amorphous multicomponent oxide with In, Ga and Zn cations in a mole ratio of 1:1:4, O atom (bonded to 1 Ga and 3 Zn; 2.41 Å from the defect) at an O vacancy (charge 0; the missing O was bonded to 2 In and 2 Zn; nearest metals In at 1.5 Å, Zn at 1.8 Å, Zn at 2.2 Å, Ga at 3.0 Å and In at 3.1 Å)
functional: DFT-r2SCAN
remark: not checked against measurements; a learned potential made the glass; with the core hole its sign may differ
O 1s BE shift (initial state only) vs. mean O BE of the defect-free film: 0.65 eV
initial-state O 1s core-level binding energy shift relative to the same atom in the defect-free structure: 0.72 eV

amorphous Ga-Zn-O with Ga:Zn = 5:1, O atom (bonded to 2 Ga and 1 Zn; 2.24 Å from the defect) at interstitial H (charge +1; as a hydroxyl; nearest metals Ga at 2.3 Å, Zn at 2.3 Å, Ga at 2.6 Å, Ga at 2.7 Å and Ga at 2.8 Å)
functional: DFT-r2SCAN
remark: not checked against measurements; a learned potential made the glass; includes a lasting rearrangement of the glass; without the cell's charged background, about 0.2 eV higher per unit of positive charge; with the core hole its sign may differ
O 1s BE shift (initial state only) vs. mean O BE of the defect-free film: -0.32 eV
initial-state O 1s core-level binding energy shift relative to the same atom in the defect-free structure: -0.09 eV

amorphous In-Ga-O with In:Ga = 1:2, O atom (bonded to 1 In and 2 Ga; 3.41 Å from the defect) at interstitial H (charge -1; as a hydroxyl; nearest metals Ga at 2.4 Å, Ga at 2.6 Å, In at 2.6 Å, Ga at 2.7 Å and In at 3.0 Å)
functional: DFT-r2SCAN
remark: not checked against measurements; a learned potential made the glass; metals trap two of the electrons, and in HSE06 such forms are almost never as stable as charge +1; without the cell's charged background, about 0.2 eV higher per unit of positive charge; with the core hole its sign may differ
O 1s BE shift (initial state only) vs. mean O BE of the defect-free film: -0.36 eV
initial-state O 1s core-level binding energy shift relative to the same atom in the defect-free structure: 0.26 eV

amorphous In-Ga-Zn oxide (In:Ga:Zn = 2:1:2), O atom (bonded to 2 In, 1 Ga and 1 Zn; 3.11 Å from the defect) at an O vacancy holding one H (charge +1; as H on metal; the missing O was bonded to 2 In and 1 Zn; nearest metals In at 2.0 Å, Zn at 2.1 Å, In at 2.1 Å, Zn at 2.9 Å and Ga at 3.6 Å)
functional: DFT-r2SCAN
remark: not checked against measurements; a learned potential made the glass; without the cell's charged background, about 0.2 eV higher per unit of positive charge; with the core hole its sign may differ
O 1s BE shift (initial state only) vs. mean O BE of the defect-free film: -0.32 eV
initial-state O 1s core-level binding energy shift relative to the same atom in the defect-free structure: 0.15 eV

amorphous In-Zn-O with In:Zn = 5:1, O atom (bonded to 2 In and 2 Zn; 3.25 Å from the defect) at an O vacancy (charge +2; the missing O was bonded to 2 In and 2 Zn; nearest metals Zn at 2.3 Å, In at 2.4 Å, In at 2.4 Å, Zn at 2.7 Å and In at 3.8 Å)
functional: DFT-r2SCAN
remark: not checked against measurements; a learned potential made the glass; without the cell's charged background, about 0.2 eV higher per unit of positive charge; with the core hole its sign may differ
O 1s BE shift (initial state only) vs. mean O BE of the defect-free film: 0.09 eV
initial-state O 1s core-level binding energy shift relative to the same atom in the defect-free structure: 0.12 eV

amorphous In-Ga-O with In:Ga = 1:5, O atom (bonded to 1 In and 2 Ga; 3.34 Å from the defect) at interstitial H (charge +1; as a hydroxyl; nearest metals Ga at 2.3 Å, In at 2.6 Å, Ga at 2.7 Å, In at 2.9 Å and In at 2.9 Å)
functional: DFT-r2SCAN
remark: not checked against measurements; a learned potential made the glass; without the cell's charged background, about 0.2 eV higher per unit of positive charge; with the core hole its sign may differ
O 1s BE shift (initial state only) vs. mean O BE of the defect-free film: 0.09 eV
initial-state O 1s core-level binding energy shift relative to the same atom in the defect-free structure: 0.10 eV

amorphous In-Ga-Zn oxide (In:Ga:Zn = 1:1:2), O atom (neighbours Zn at 1.96 Å (which has 4 O), Ga at 2.03 Å (5 O), In at 2.11 Å (6 O), In at 2.29 Å (5 O); 2.42 Å from the defect) at interstitial H (charge -1; as H on metal; nearest metals Ga at 1.7 Å, Zn at 2.2 Å, In at 2.2 Å, Zn at 2.8 Å and In at 3.1 Å)
functional: DFT-r2SCAN
remark: not checked against measurements; a learned potential made the glass; usually not the lowest form at this charge; without the cell's charged background, about 0.2 eV higher per unit of positive charge; with the core hole its sign may differ
O 1s BE shift (initial state only) vs. mean O BE of the defect-free film: -0.35 eV
initial-state O 1s core-level binding energy shift relative to the same atom in the defect-free structure: -0.50 eV

amorphous multicomponent oxide with In, Ga and Zn cations in a mole ratio of 10:1:1, O atom (bonded to 3 In; 2.98 Å from the defect) at an O vacancy holding two H (charge +2; as one H on metal and a hydroxyl; the missing O was bonded to 3 In and 1 Ga; nearest metals Ga at 1.8 Å, In at 2.2 Å, In at 2.5 Å, In at 2.8 Å and In at 3.6 Å)
functional: DFT-r2SCAN
remark: not checked against measurements; a learned potential made the glass; includes a lasting rearrangement of the glass; without the cell's charged background, about 0.2 eV higher per unit of positive charge; with the core hole its sign may differ
O 1s BE shift (initial state only) vs. mean O BE of the defect-free film: 0.02 eV
initial-state O 1s core-level binding energy shift relative to the same atom in the defect-free structure: 0.14 eV

amorphous In-Ga oxide (In:Ga = 1:1), O atom (bonded to 2 In and 1 Ga; 3.32 Å from the defect) at an O vacancy holding one H (charge +1; as H on metal; the missing O was bonded to 1 In and 2 Ga; nearest metals Ga at 1.6 Å, In at 2.1 Å, Ga at 2.1 Å, In at 3.5 Å and Ga at 3.7 Å)
functional: DFT-r2SCAN
remark: not checked against measurements; a learned potential made the glass; without the cell's charged background, about 0.2 eV higher per unit of positive charge; with the core hole its sign may differ
O 1s BE shift (initial state only) vs. mean O BE of the defect-free film: 0.14 eV
initial-state O 1s core-level binding energy shift relative to the same atom in the defect-free structure: 0.01 eV

amorphous In-Ga-Zn oxide (In:Ga:Zn = 4:1:1), O atom (bonded to 4 In; to 2 In and 1 Ga without the defect; 1.91 Å from the defect) at an O vacancy with one H 3.5 Å away (charge -1; as H on metal; the missing O was bonded to 2 In and 1 Ga; the metals nearest to the vacant site are In at 1.7 Å, In at 1.8 Å, In at 2.1 Å, In at 3.0 Å and In at 3.6 Å)
functional: DFT-r2SCAN
remark: not checked against measurements; a learned potential made the glass; it may ionize in a larger cell; metals trap two of the electrons, and in HSE06 such forms are almost never as stable as charge +1; without the cell's charged background, about 0.2 eV higher per unit of positive charge; with the core hole its sign may differ
O 1s BE shift (initial state only) vs. mean O BE of the defect-free film: 0.01 eV
initial-state O 1s core-level binding energy shift relative to the same atom in the defect-free structure: -0.01 eV

amorphous In-Zn-O with In:Zn = 1:5, O atom (bonded to 3 In and 1 Zn; 2.95 Å from the defect) at an O vacancy holding two H (charge +2; as one H on metal and a hydroxyl; the missing O was bonded to 2 In and 2 Zn; nearest metals Zn at 1.8 Å, In at 2.4 Å, In at 2.4 Å, Zn at 2.8 Å and Zn at 3.6 Å)
functional: DFT-r2SCAN
remark: not checked against measurements; a learned potential made the glass; without the cell's charged background, about 0.2 eV higher per unit of positive charge; with the core hole its sign may differ
O 1s BE shift (initial state only) vs. mean O BE of the defect-free film: 0.41 eV
initial-state O 1s core-level binding energy shift relative to the same atom in the defect-free structure: 0.08 eV

amorphous Ga-Zn-O with Ga:Zn = 1:1, O atom (neighbours Ga at 1.86 Å (which has 4 O), Zn at 1.93 Å (4 O), Ga at 1.96 Å (5 O); 3.63 Å from the defect) at an O vacancy holding one H (charge -1; as H on metal; the missing O was bonded to 2 Ga and 1 Zn; nearest metals Ga at 1.2 Å, Ga at 1.7 Å, Zn at 2.7 Å, Ga at 3.5 Å and Zn at 3.6 Å)
functional: DFT-r2SCAN
remark: not checked against measurements; a learned potential made the glass; metals trap two of the electrons; without the cell's charged background, about 0.2 eV higher per unit of positive charge; with the core hole its sign may differ
O 1s BE shift (initial state only) vs. mean O BE of the defect-free film: 0.06 eV
initial-state O 1s core-level binding energy shift relative to the same atom in the defect-free structure: -0.48 eV

amorphous In-Zn oxide (In:Zn = 1:3), O atom (neighbours Zn at 1.90 Å (which has 4 O), Zn at 2.01 Å (4 O), Zn at 2.02 Å (4 O), In at 2.08 Å (5 O); 2.39 Å from the defect) at an O vacancy (charge +2; the missing O was bonded to 2 In and 2 Zn; nearest metals Zn at 2.1 Å, Zn at 2.5 Å, In at 2.5 Å, Zn at 2.9 Å and In at 2.9 Å)
functional: DFT-r2SCAN
remark: not checked against measurements; a learned potential made the glass; includes a lasting rearrangement of the glass; without the cell's charged background, about 0.2 eV higher per unit of positive charge; with the core hole its sign may differ
O 1s BE shift (initial state only) vs. mean O BE of the defect-free film: 0.43 eV
initial-state O 1s core-level binding energy shift relative to the same atom in the defect-free structure: 0.42 eV

amorphous Ga-Zn-O with Ga:Zn = 2:1, O atom (bonded to 3 Ga and 1 Zn; 2.62 Å from the defect) (the lower in shift of 2 such) at an O vacancy holding two H (charge 0; as two H on metals; the missing O was bonded to 2 Ga and 1 Zn; nearest metals Ga at 1.7 Å, Ga at 1.9 Å, Zn at 2.0 Å, Zn at 3.0 Å and Ga at 3.1 Å)
functional: DFT-r2SCAN
remark: not checked against measurements; a learned potential made the glass; with the core hole its sign may differ
O 1s BE shift (initial state only) vs. mean O BE of the defect-free film: 0.31 eV
initial-state O 1s core-level binding energy shift relative to the same atom in the defect-free structure: -0.11 eV

amorphous In-Ga-Zn oxide (In:Ga:Zn = 2:1:3), O atom (bonded to 2 In and 2 Zn; 3.37 Å from the defect) at an O vacancy (charge +2; the missing O was bonded to 2 In and 1 Zn; nearest metals Zn at 2.1 Å, In at 2.4 Å, In at 2.8 Å, Zn at 3.1 Å and Zn at 3.1 Å)
functional: DFT-r2SCAN
remark: not checked against measurements; a learned potential made the glass; includes a lasting rearrangement of the glass; without the cell's charged background, about 0.2 eV higher per unit of positive charge; with the core hole its sign may differ
O 1s BE shift (initial state only) vs. mean O BE of the defect-free film: 0.07 eV
initial-state O 1s core-level binding energy shift relative to the same atom in the defect-free structure: 0.05 eV

amorphous Ga-Zn-O with Ga:Zn = 1:5, O atom (bonded to 1 Ga and 2 Zn; 3.33 Å from the defect) at an O vacancy holding one H (charge +1; as H on metal; the missing O was bonded to 1 Ga and 2 Zn; nearest metals Ga at 1.7 Å, Zn at 1.9 Å, Zn at 2.1 Å, Ga at 3.2 Å and Zn at 3.2 Å)
functional: DFT-r2SCAN
remark: not checked against measurements; a learned potential made the glass; without the cell's charged background, about 0.2 eV higher per unit of positive charge; with the core hole its sign may differ
O 1s BE shift (initial state only) vs. mean O BE of the defect-free film: 0.07 eV
initial-state O 1s core-level binding energy shift relative to the same atom in the defect-free structure: 0.17 eV

amorphous In-Zn oxide (In:Zn = 2:1), O atom (bonded to 3 In; 2.41 Å from the defect) at interstitial H (charge +1; as a hydroxyl; nearest metals In at 2.6 Å, In at 2.6 Å, In at 2.9 Å, In at 3.4 Å and In at 3.5 Å)
functional: DFT-r2SCAN
remark: not checked against measurements; a learned potential made the glass; without the cell's charged background, about 0.2 eV higher per unit of positive charge; with the core hole its sign may differ
O 1s BE shift (initial state only) vs. mean O BE of the defect-free film: -0.33 eV
initial-state O 1s core-level binding energy shift relative to the same atom in the defect-free structure: 0.23 eV

amorphous multicomponent oxide with In, Ga and Zn cations in a mole ratio of 2:3:1, O atom (neighbours Ga at 1.86 Å (which has 4 O), Ga at 1.93 Å (5 O), In at 2.24 Å (6 O); 2.55 Å from the defect) at interstitial H (charge -1; as H on metal; nearest metals Ga at 1.7 Å, Zn at 1.7 Å, Ga at 2.5 Å, In at 3.5 Å and In at 3.6 Å)
functional: DFT-r2SCAN
remark: not checked against measurements; a learned potential made the glass; usually not the lowest form at this charge; includes a lasting rearrangement of the glass; without the cell's charged background, about 0.2 eV higher per unit of positive charge; with the core hole its sign may differ
O 1s BE shift (initial state only) vs. mean O BE of the defect-free film: -0.22 eV
initial-state O 1s core-level binding energy shift relative to the same atom in the defect-free structure: -0.78 eV

amorphous In-Ga-Zn oxide (In:Ga:Zn = 1:2:1), O atom (bonded to 1 In and 2 Ga; 3.43 Å from the defect) at an O vacancy holding one H (charge -1; as H on metal; the missing O was bonded to 1 In and 2 Ga; nearest metals Ga at 1.7 Å, Ga at 2.1 Å, Ga at 2.5 Å, In at 3.2 Å and In at 3.4 Å)
functional: DFT-r2SCAN
remark: not checked against measurements; a learned potential made the glass; metals trap two of the electrons, and in HSE06 such forms are almost never as stable as charge +1; includes a lasting rearrangement of the glass; without the cell's charged background, about 0.2 eV higher per unit of positive charge; with the core hole its sign may differ
O 1s BE shift (initial state only) vs. mean O BE of the defect-free film: 0.49 eV
initial-state O 1s core-level binding energy shift relative to the same atom in the defect-free structure: 0.01 eV

amorphous Ga-Zn-O with Ga:Zn = 1:2, O atom (bonded to 1 Ga and 2 Zn; to 1 Ga and 3 Zn without the defect; 2.87 Å from the defect) at an O vacancy holding two H (charge 0; as two H on metals; the missing O was bonded to 1 Ga and 3 Zn; nearest metals Zn at 2.0 Å, Ga at 2.2 Å, Zn at 2.3 Å, Zn at 2.3 Å and Ga at 3.3 Å)
functional: DFT-r2SCAN
remark: not checked against measurements; a learned potential made the glass; with the core hole its sign may differ
O 1s BE shift (initial state only) vs. mean O BE of the defect-free film: -0.05 eV
initial-state O 1s core-level binding energy shift relative to the same atom in the defect-free structure: -0.05 eV

amorphous In-Zn-O with In:Zn = 1:1, O atom (bonded to 2 In and 2 Zn; 2.87 Å from the defect) at an O vacancy holding two H (charge 0; as two H on metals; the missing O was bonded to 3 In; nearest metals In at 1.9 Å, In at 2.3 Å, In at 2.4 Å, Zn at 3.2 Å and Zn at 3.3 Å)
functional: DFT-r2SCAN
remark: not checked against measurements; a learned potential made the glass; includes a lasting rearrangement of the glass; with the core hole its sign may differ
O 1s BE shift (initial state only) vs. mean O BE of the defect-free film: 0.05 eV
initial-state O 1s core-level binding energy shift relative to the same atom in the defect-free structure: -0.02 eV

amorphous multicomponent oxide with In, Ga and Zn cations in a mole ratio of 1:3:2, O atom (bonded to 1 In, 1 Ga and 2 Zn; 3.62 Å from the defect) at interstitial H (charge -1; as H on metal; nearest metals Ga at 1.6 Å, Zn at 1.8 Å, Ga at 3.1 Å, In at 3.2 Å and Ga at 3.3 Å)
functional: DFT-r2SCAN
remark: not checked against measurements; a learned potential made the glass; usually not the lowest form at this charge; without the cell's charged background, about 0.2 eV higher per unit of positive charge; with the core hole its sign may differ
O 1s BE shift (initial state only) vs. mean O BE of the defect-free film: -0.34 eV
initial-state O 1s core-level binding energy shift relative to the same atom in the defect-free structure: -0.29 eV

amorphous In-Zn oxide (In:Zn = 1:2), O atom (bonded to 2 In and 2 Zn; 2.63 Å from the defect) at an O vacancy (charge +2; the missing O was bonded to 4 Zn; nearest metals Zn at 2.0 Å, Zn at 2.1 Å, Zn at 2.3 Å, Zn at 2.5 Å and Zn at 3.5 Å)
functional: DFT-r2SCAN
remark: not checked against measurements; a learned potential made the glass; includes a lasting rearrangement of the glass; without the cell's charged background, about 0.2 eV higher per unit of positive charge; with the core hole its sign may differ
O 1s BE shift (initial state only) vs. mean O BE of the defect-free film: 0.15 eV
initial-state O 1s core-level binding energy shift relative to the same atom in the defect-free structure: 0.11 eV

amorphous multicomponent oxide with In, Ga and Zn cations in a mole ratio of 2:1:1, O atom (bonded to 2 In and 1 Zn; 3.59 Å from the defect) at an O vacancy holding one H (charge -1; as H on metal; the missing O was bonded to 1 In, 1 Ga and 1 Zn; nearest metals Ga at 1.5 Å, In at 1.8 Å, Zn at 2.1 Å, In at 3.6 Å and In at 3.6 Å)
functional: DFT-r2SCAN
remark: not checked against measurements; a learned potential made the glass; it may ionize in a larger cell; metals trap two of the electrons, and in HSE06 such forms are almost never as stable as charge +1; without the cell's charged background, about 0.2 eV higher per unit of positive charge; with the core hole its sign may differ
O 1s BE shift (initial state only) vs. mean O BE of the defect-free film: -0.36 eV
initial-state O 1s core-level binding energy shift relative to the same atom in the defect-free structure: -0.13 eV